SnSi3Ge4 [I-42m], neutral native tin interstitial (Sn_{i}), 32-atom cell, chemical potentials of the pure elements
functional: DFT-PBE
remark: doubtful: it includes the strain energy of another functional's geometry
defect formation energy: 4.37 eV

Al3CoTi2 [Pmm2], neutral aluminum vacancy (VAl) (site 5 of 6), 48-atom cell, chemical potentials of the pure elements
functional: MACE-MPA-0 (machine-learned potential)
defect formation energy: 2.49 eV

Ca6PBiCl6 [P4/mmm], neutral interstitial copper (Cu_{i}), 28-atom cell, chemical potentials of the pure elements
functional: PET-OMat-S (machine-learned potential)
defect formation energy: 1.68 eV

Hf2CN [P4/mmm], neutral hafnium vacancy (VHf) (next to 4 C and 2 N), 32-atom cell, chemical potentials of the pure elements
functional: DFT-PBEsol
remark: doubtful: it includes the strain energy of another functional's geometry
defect formation energy: 6.58 eV

PtSn3S7Se [R3m], neutral sulfur vacancy (VS) (site 3 of 3), 24-atom cell, chemical potentials of the pure elements
functional: DFT-PBE
remark: doubtful: it includes the strain energy of another functional's geometry
defect formation energy: 2.05 eV

In2Ga2AlAs5 [R3m], neutral As-on-Ga antisite (site 2 of 2), 40-atom cell, from the pure elements
functional: r2SCAN+D3(BJ)-ATM
remark: doubtful: it includes the strain energy of another functional's geometry
defect formation energy: 1.92 eV

NbAlCSi [R3m], neutral silicon vacancy (VSi), 28-atom cell, chemical potentials of the pure elements
functional: DFT-PBEsol
defect formation energy: 1.93 eV

ScSi2TaO8 [I-4m2], neutral oxygen vacancy (VO) (site 1 of 2), 36-atom cell, chemical potentials of the pure elements
functional: MACE-MPA-0 (machine-learned potential)
defect formation energy: 5.65 eV

Hg2Cs [Fd-3m], neutral cesium vacancy (VCs), mercury-rich, 24 atoms/cell
functional: DFT-PBE
defect formation energy: -0.41 eV

BiSeCl [Pnma], neutral Se vacancy, 24-atom cell, from the pure elements
functional: PET-OMat-S (machine-learned potential)
defect formation energy: 1.45 eV

Zn2TiO4 [P4122], neutral Zn-on-Ti antisite, 28-atom cell, from the pure elements
functional: DFT-PBE
defect formation energy: 8.02 eV

La2C2IBr, neutral bromine-on-iodine antisite (BrI) in a sheet, 24-atom cell, chemical potentials of the pure elements
functional: DFT-r2SCAN
remark: doubtful: it includes the strain energy of another functional's geometry
defect formation energy: -0.67 eV

ZrWS3Se [P3m1], neutral tungsten vacancy (VW), 24-atom cell, chemical potentials of the pure elements
functional: DFT-PBE
remark: doubtful: it includes the strain energy of another functional's geometry
defect formation energy: 4.68 eV

Ga3AsBi2 [Cm], neutral gallium vacancy (VGa) (next to 2 As and 2 Bi), 30-atom cell, chemical potentials of the pure elements
functional: PET-OMAD-S (machine-learned potential)
defect formation energy: 1.25 eV

Ga6P5As [P3m1], neutral arsenic-on-phosphorus antisite (AsP) (site 2 of 5), 36-atom cell, chemical potentials of the pure elements
functional: MACE-MPA-0 (machine-learned potential)
defect formation energy: 0.13 eV

trigermanium tetranitride [I-43d], neutral native germanium interstitial (Ge_{i}), germanium-rich, 28 atoms/cell
functional: DFT-PBE
remark: doubtful: it includes the strain energy of another functional's geometry
defect formation energy: 7.96 eV

HfZrO4 [P-4m2], neutral Zr vacancy, under +2.4% of biaxial strain in the (001) plane, 24-atom cell, from the pure elements
functional: DFT (LDA)
remark: doubtful: it includes the strain energy of another functional's geometry
defect formation energy: 17.10 eV

ZnCd2MgO4 [Amm2], neutral magnesium vacancy (VMg), 32-atom cell, chemical potentials of the pure elements
functional: SevenNet-0 (machine-learned potential)
defect formation energy: 7.54 eV

CoAgAl2 [P4/mmm], neutral Co-on-Ag antisite, 32-atom cell, from the pure elements
functional: DFT-r2SCAN
remark: doubtful: it includes the strain energy of another functional's geometry
defect formation energy: -0.10 eV

SnBiSbTe4 [R3m], neutral Sb-on-Sn antisite, 28-atom cell, from the pure elements
functional: r2SCAN+rVV10
remark: doubtful: it includes the strain energy of another functional's geometry
defect formation energy: 1.00 eV

NiCoSi4 [R-3m], neutral cobalt vacancy (VCo), 24-atom cell, chemical potentials of the pure elements
functional: DFT-PBEsol
defect formation energy: 3.11 eV

TiSiC2 [R3m], neutral titanium vacancy (VTi), 28-atom cell, chemical potentials of the pure elements
functional: PET-OMat-S (machine-learned potential)
defect formation energy: 6.95 eV

AlInPSb [R3m], neutral aluminum vacancy (VAl), 28-atom cell, chemical potentials of the pure elements
functional: DFT (LDA)
remark: doubtful: it includes the strain energy of another functional's geometry
defect formation energy: 3.17 eV

Ga4Se3S [P3m1], neutral gallium-on-selenium antisite (GaSe) (site 1 of 3), 32-atom cell, chemical potentials of the pure elements
functional: PBE+D3(BJ)
defect formation energy: 2.93 eV